First-principles data

Crystal, Case, Theory, Remark, Core-level Hf 4f binding-energy shift (relative to the same atom without the defect) [eV]
a-HfO2 on a-SiO2, Hf atom (bonded to 1 H at 1.83 Å and 6 O at 2.05 to 2.38 Å; bonded to the added H; 0.1 Å into the amorphous SiO2 from the interface) at interstitial H (charge -1; 1.8 Å into the amorphous SiO2 from the interface) in a stack, HSE06 ΔSCF, atoms' shifts narrowly missed their lab check; one small model of the interface; the frozen core made Hf's shifts 21% too large in test molecules, -0.96